Calculated properties

Compound, Symmetry, Case, Method, Remark, Result
tungstenite (tungsten(IV) sulfide), "P63/mmc, hexagonal", Au incorporated on the W sublattice, r²SCAN+rVV10, the spin is unsure, "unpaired electrons (charge +1) 0.0; unpaired electrons (charge 0) 1; unpaired electrons (charge -1) 0.0; local moment on the Au atom (charge 0, in its PAW sphere) 0.03 μB"
the gas-phase reaction GeMe3(tBu) → GeMe3 + tBu, -, -, PBE0-D3(BJ), -, bond dissociation enthalpy at 298 K 282.5 kJ/mol; reaction entropy at 298 K and 1 bar 206 J/(mol K)
isolated neutral C–V atom pair, -, lowest-energy electronic state found, scalar-relativistic r²SCAN, -, highest occupied orbital energy (0.35 Å apart) -3.04 eV; highest occupied orbital energy (0.4 Å apart) -1.83 eV; highest occupied orbital energy (0.45 Å apart) -1.03 eV; highest occupied orbital energy (0.5 Å apart) -2.72 eV; highest occupied orbital energy (0.6 Å apart) -2.79 eV; highest occupied orbital energy (0.7 Å apart) -2.92 eV
near-interface N-Si2 dangling bond in the Si3N4/Si(001) system, -, "4.1 Å into the amorphous Si3N4 from interface 2, total charge 0, reaction: N• + H2 → N-H + H", r²SCAN+rVV10, "one path at one site in one model; the start was held apart, and is no minimum; the H2 is bound to the site; the released atom ends up bonded, not free; a doubtful saddle; no saddle lies above both ends; a carrier stays in the bands, so the reacting atoms have another charge; not checked against measurements", forward barrier 0.00 eV
gaseous As(OSiMe3)3, -, -, PBE0-D3(BJ), -, dipole moment 1.12 D; HOMO energy -7.39 eV; theoretical HOMO-LUMO gap 7.07 eV; zero-point energy 910.3 kJ/mol; standard entropy at 298 K 755 J/(mol K); harmonic wavenumber of the strongest infrared band 895 cm-1
"Ge-substituted GaN (P63mc, N-site dopant fraction 6.25%, dopant concentration 2.7×10²¹ cm⁻³)", -, "periodically doped with neutral impurities, r2SCAN cell parameters from before doping, excluding SOC", r2SCAN meta-GGA, not checked against measurements, shift of the conduction band edge on doping (aligned at the host's cores) 0.074 eV; spectral weight kept by the conduction band edge 83 %; share of the conduction band edge on Ge 1.0 %; spin splitting of the conduction band edge (minority minus majority) 0.019 eV
surface reaction Mo(NH2)I4(ads) → Mo(HI)(NH)I3(ads) on Mo/N-terminated β-Mo2N(001), -, -, r²SCAN+rVV10//rev-vdW-DF2, this method puts whole depositions too far uphill; the program warned about an electronic state, reaction energy (each species adsorbed separately) 1.81 eV
gas-phase electron-impact dissociative ionization e + LaCl2(NCO) → LaCl2⁺ + NCO + 2e, -, -, B2GP-PLYP-D3(BJ)//ωB97X-D3(BJ), not checked against measurements, thermochemical threshold energy at 0 K 11.26 eV
"Al-doped 4H-SiC (P6₃mc, 3.0×10²¹ cm⁻³, 6.25% of Si sites substituted)", -, "periodic supercell, dopant charge state q = 0, h site next to 4 C, undoped r2SCAN cell parameters, site point group 3m, SOC not included", TASK on r²SCAN geometries, "not checked against measurements; another form is close in energy, and other methods may prefer it", Fermi level below the valence band edge (undoped host with as many holes in rigid bands) 0.347 eV; density of states at the Fermi level (undoped host with as many holes in rigid bands) 1.4e+22 per eV per cm³
isolated neutral Se–Zr atom pair, -, "lowest state found, impact parameter b = 0, vs. E_cm", scalar-relativistic r²SCAN, not checked against measurements, distance of closest approach (at 300 eV) 0.864 Å; distance of closest approach (at 1000 eV) 0.622 Å; distance of closest approach (at 3000 eV) 0.4444 Å
gas-phase ligand-exchange reaction MoF6 + BCl3 → MoClF5 + BCl2F, -, -, PBE0-D3(BJ)//ωB97X-D3(BJ), not checked against measurements, "transition-state enthalpy at 298 K (relative to the separated reactants, singlet path, step 2 of 2) 40.8 kJ/mol"
CH3O* → HCHO* + H* on Mo(111), -, -, non-spin-polarized r²SCAN+rVV10//rev-vdW-DF2, the same calculation in rev-vdW-DF2 missed its lab check; these minima needn't be the lowest, forward barrier from the local minimum just before the transition state 0.674 eV; reverse barrier from the local minimum just after the transition state 0.774 eV